compound, space group, system, theory, remark, result
calcium magnesium germanide CaMgGe, P4/nmm, "(001) face, 14.6 Å thick", HSE06 hybrid DFT, -, calculated smallest valence-to-conduction band gap at the same k-point 0.575 eV
Ca3Pd2 intermetallic, P4/mbm, -, DFT (PBEsol), -, formation energy from the elements -0.56 eV atom⁻¹
LaRhPdSbAs, -, "(100) film, about 9 Å thick (on the ordered crystal's own axes), with Ir for the outermost Rh", HSE03, -, D(E) averaged from about 0.2 eV below to about 0.2 eV above EF 0.446 states/eV per atom
Nb4AlC2As, P-6m2, -, r2SCAN+D3(BJ), -, D(E) averaged from about 0.2 eV below to about 0.2 eV above EF 0.353 states/eV per atom
thallium zinc chloride TlZnCl3, Cc, "neutral Zn antisite on the Tl site, 30-atom supercell, elemental reference states", r2SCAN meta-GGA, -, formation energy 2.07 eV
MgRuGa intermetallic, Amm2, "(100) face, 14.7 Å thick", r2SCAN meta-GGA, -, D(E) averaged from about 0.2 eV below to about 0.2 eV above EF 0.405 states/eV per atom
calcium platinum phosphide CaPtP, P213, "neutral O interstitial defect, 24-atom supercell, elemental reference states", HSE06 hybrid DFT, doubtful: it includes the strain energy of another functional's geometry, formation energy -2.73 eV
scandium platinum aluminum germanide Sc2Pt4AlGe, Amm2, "Ir on the Pt site (next to 1 Al, 2 Ge, 4 Pt and 4 Sc), 1 in every 12 substituted", vdW-DF-C09, -, D(E) averaged from about 0.4 eV below to about 0.4 eV above EF 0.354 states/eV per atom